r²SCAN run on Sr2Ni2Pd4Sn (C2) finished: density = 8.100 g cm⁻³, average nearest-neighbour interatomic distance = 2.676 Å, unit cell dimension a = 10.10 Å, unit-cell edge length b = 5.685 Å, lattice parameter c = 6.239 Å, interaxial angle β in the conventional cell = 106.6 deg
r²SCAN run on Te₂SeSO₈ (No. 8) finished: density = 4.490 g cm⁻³, average nearest-neighbour interatomic distance = 1.718 Å, unit cell dimension a = 13.03 Å, unit-cell edge length b = 6.660 Å, lattice parameter c = 4.435 Å, interaxial angle β in the conventional cell = 108.2 deg
HSE06 run on NaAcPb₂Se₃S (No. 44) finished: density = 6.704 g cm⁻³, average nearest-neighbour interatomic distance = 3.033 Å, unit cell dimension a = 6.103 Å, unit-cell edge length b = 6.164 Å, lattice parameter c = 12.29 Å, average distance from S to its 6 nearest neighbors = 3.048 Å
HSE06 run on Ni₆ZnCdO₁₄ (No. 146) finished: density = 5.288 g cm⁻³, average nearest-neighbour interatomic distance = 1.845 Å, unit cell dimension a = 7.362 Å, lattice parameter c = 15.13 Å, average distance from Zn to its 4 nearest neighbors = 2.023 Å, average distance from Cd to its 4 nearest neighbors = 2.119 Å
r²SCAN run on PdPtPTe₃ (No. 12) finished: density = 8.391 g cm⁻³, average nearest-neighbour interatomic distance = 2.588 Å, unit cell dimension a = 13.70 Å, unit-cell edge length b = 7.973 Å, lattice parameter c = 5.185 Å, interaxial angle β in the conventional cell = 90.15 deg
r²SCAN run on TiNb₅CoNi₅ (No. 44) finished: density = 8.557 g cm⁻³, average nearest-neighbour interatomic distance = 2.502 Å, unit cell dimension a = 4.240 Å, unit-cell edge length b = 12.07 Å, lattice parameter c = 6.557 Å, average distance from Co to its 13 nearest neighbors = 2.726 Å
r²SCAN run on CsRb₂I₃Br₆ (No. 12) finished: density = 4.123 g cm⁻³, average nearest-neighbour interatomic distance = 2.970 Å, unit cell dimension a = 17.66 Å, unit-cell edge length b = 6.478 Å, lattice parameter c = 8.610 Å, interaxial angle β in the conventional cell = 107.8 deg
r²SCAN run on Hf3Ti2NbCoSb2 (Amm2) finished: density = 9.950 g cm⁻³, average nearest-neighbour interatomic distance = 2.720 Å, unit cell dimension a = 3.445 Å, unit-cell edge length b = 13.13 Å, lattice parameter c = 7.578 Å, average distance from Ti to its 13 nearest neighbors = 3.114 Å
PBEsol run on Y₃TiO₆ (No. 146) finished: density = 5.200 g cm⁻³, average nearest-neighbour interatomic distance = 2.106 Å, unit cell dimension a = 5.600 Å, lattice parameter c = 14.48 Å, average distance from Ti to its 6 nearest neighbors = 2.064 Å, average distance from Y to its 6 nearest neighbors = 2.274 Å
HSE06 run on SrPbZr₃O₈ (No. 8) finished: density = 5.699 g cm⁻³, average nearest-neighbour interatomic distance = 2.127 Å, unit cell dimension a = 12.07 Å, unit-cell edge length b = 6.515 Å, lattice parameter c = 5.514 Å, interaxial angle β in the conventional cell = 110.6 deg
PBEsol run on Mg₂InRu₃Co₆C₃ (No. 12) finished: density = 8.277 g cm⁻³, average nearest-neighbour interatomic distance = 2.069 Å, unit cell dimension a = 9.605 Å, unit-cell edge length b = 5.361 Å, lattice parameter c = 6.679 Å, interaxial angle β in the conventional cell = 92.70 deg
r²SCAN run on ScIn₃Si₄O₁₄ (No. 166) finished: density = 5.782 g cm⁻³, average nearest-neighbour interatomic distance = 1.856 Å, unit cell dimension a = 6.610 Å, lattice parameter c = 16.52 Å, average distance from In to its 2 nearest neighbors = 2.043 Å, average distance from Sc to its 2 nearest neighbors = 2.024 Å
PBEsol run on Na₄Cd₄AsP₃ (No. 215) finished: density = 4.545 g cm⁻³, average nearest-neighbour interatomic distance = 2.754 Å, unit cell dimension a = 6.376 Å, average distance from As to its 8 nearest neighbors = 2.787 Å, average distance from P to its 8 nearest neighbors = 2.752 Å
r²SCAN run on Co₇Cu₂Ag (No. 38) finished: density = 9.237 g cm⁻³, average nearest-neighbour interatomic distance = 2.454 Å, unit cell dimension a = 4.083 Å, unit-cell edge length b = 2.556 Å, lattice parameter c = 22.31 Å, average distance from Ag to its 10 nearest neighbors = 2.620 Å
PBEsol run on Sn₂La₃BiPb₂O₁₂ (No. 146) finished: density = 7.727 g cm⁻³, average nearest-neighbour interatomic distance = 2.174 Å, unit cell dimension a = 5.914 Å, lattice parameter c = 31.28 Å, average distance from Bi to its 3 nearest neighbors = 2.324 Å, average distance from La to its 3 nearest neighbors = 2.389 Å
PBEsol run on FeMoCo₁₆ (No. 12) finished: density = 9.505 g cm⁻³, average nearest-neighbour interatomic distance = 2.423 Å, unit cell dimension a = 8.191 Å, unit-cell edge length b = 7.412 Å, lattice parameter c = 6.959 Å, interaxial angle β in the conventional cell = 115.1 deg
r²SCAN run on Hf₂ZrNi₃Ga₃ (No. 38) finished: density = 10.09 g cm⁻³, average nearest-neighbour interatomic distance = 2.550 Å, unit cell dimension a = 3.396 Å, unit-cell edge length b = 11.86 Å, lattice parameter c = 6.811 Å, average distance from Hf to its 11 nearest neighbors = 2.816 Å
HSE06 run on LaLu₃Al₄O₁₂ (No. 229) finished: density = 7.990 g cm⁻³, average nearest-neighbour interatomic distance = 1.993 Å, unit cell dimension a = 7.372 Å, average distance from La to its 12 nearest neighbors = 2.637 Å, average distance from Lu to its 12 nearest neighbors = 2.596 Å
PBEsol run on Ba₈Rh₂AsP (No. 2) finished: density = 4.262 g cm⁻³, average nearest-neighbour interatomic distance = 3.062 Å, unit cell dimension a = 8.027 Å, unit-cell edge length b = 9.086 Å, lattice parameter c = 9.179 Å, average distance from P to its 6 nearest neighbors = 3.124 Å
HSE06 run on MgAg₂I₄ (No. 121) finished: density = 4.516 g cm⁻³, average nearest-neighbour interatomic distance = 2.778 Å, unit cell dimension a = 6.619 Å, lattice parameter c = 12.55 Å, average distance from Ag to its 4 nearest neighbors = 2.865 Å
HSE06 run on AlBSb₂ (No. 122) finished: density = 4.743 g cm⁻³, average nearest-neighbour interatomic distance = 2.402 Å, unit cell dimension a = 9.857 Å, lattice parameter c = 8.110 Å, average distance from Al to its 4 nearest neighbors = 2.609 Å, average distance from B to its 4 nearest neighbors = 2.365 Å
r²SCAN run on TaV₅Si₂ (No. 115) finished: density = 7.579 g cm⁻³, average nearest-neighbour interatomic distance = 2.415 Å, unit cell dimension a = 4.762 Å, lattice parameter c = 4.752 Å, average distance from V to its 14 nearest neighbors = 2.763 Å, average distance from Ta to its 14 nearest neighbors = 2.776 Å
HSE06 run on Ba3CaMg4P4H4 (I4mm) finished: density = 3.361 g cm⁻³, average nearest-neighbour interatomic distance = 2.518 Å, unit cell dimension a = 6.034 Å, lattice parameter c = 18.38 Å, average distance from Ba to its 4 nearest neighbors = 2.647 Å, average distance from Ca to its 4 nearest neighbors = 2.327 Å
HSE06 run on Rb₄Mg₂IClBr₆ (No. 12) finished: density = 3.430 g cm⁻³, average nearest-neighbour interatomic distance = 2.880 Å, unit cell dimension a = 7.674 Å, unit-cell edge length b = 16.98 Å, lattice parameter c = 7.670 Å, interaxial angle β in the conventional cell = 90.44 deg
PBEsol run on BaSr3Pt4In8 (Cm) finished: density = 8.965 g cm⁻³, average nearest-neighbour interatomic distance = 2.856 Å, unit cell dimension a = 8.954 Å, unit-cell edge length b = 15.85 Å, lattice parameter c = 5.916 Å, interaxial angle β in the conventional cell = 112.2 deg
PBEsol run on CoCu2Pd6 (Immm) finished: density = 11.22 g cm⁻³, average nearest-neighbour interatomic distance = 2.635 Å, unit cell dimension a = 3.685 Å, unit-cell edge length b = 8.116 Å, lattice parameter c = 8.165 Å, average distance from Pd to its 12 nearest neighbors = 2.682 Å
r²SCAN run on Sc₂Pd₃PtZn₃ (No. 8) finished: density = 9.476 g cm⁻³, average nearest-neighbour interatomic distance = 2.668 Å, unit cell dimension a = 8.396 Å, unit-cell edge length b = 4.121 Å, lattice parameter c = 8.323 Å, interaxial angle β in the conventional cell = 103.1 deg
HSE06 run on Sn3SiGe4C8 (Fmm2) finished: density = 6.134 g cm⁻³, average nearest-neighbour interatomic distance = 1.991 Å, unit cell dimension a = 6.649 Å, unit-cell edge length b = 6.659 Å, lattice parameter c = 18.85 Å, average distance from Si to its 4 nearest neighbors = 1.901 Å
r²SCAN run on Ti2Ru4SnGe (P4/mmm) finished: density = 9.841 g cm⁻³, average nearest-neighbour interatomic distance = 2.651 Å, average distance from Ge to its 8 nearest neighbors = 2.636 Å, average distance from Sn to its 8 nearest neighbors = 2.696 Å
r²SCAN run on MnPdPt₄ (No. 12) (remark: not the ground state) finished: density = 17.26 g cm⁻³, average nearest-neighbour interatomic distance = 2.747 Å, unit cell dimension a = 4.794 Å, unit-cell edge length b = 8.397 Å, lattice parameter c = 4.791 Å, interaxial angle β in the conventional cell = 110.0 deg
r²SCAN run on Zr4Ti2Ni9 (Cm) finished: density = 7.744 g cm⁻³, average nearest-neighbour interatomic distance = 2.496 Å, unit cell dimension a = 8.563 Å, unit-cell edge length b = 11.47 Å, lattice parameter c = 6.051 Å, interaxial angle β in the conventional cell = 134.5 deg
r²SCAN run on Ti3Ir3SiGe2 (P-62m) finished: density = 11.05 g cm⁻³, average nearest-neighbour interatomic distance = 2.538 Å, unit cell dimension a = 6.407 Å, lattice parameter c = 3.778 Å, average distance from Ge to its 9 nearest neighbors = 2.616 Å, average distance from Si to its 9 nearest neighbors = 2.538 Å